First-principles data

tetragonal HfAu8 (space group I4/mmm, no. 139) by r²SCAN -> (ρλ)_max (worst transport axis) 15.2 ×10⁻¹⁶ Ω m²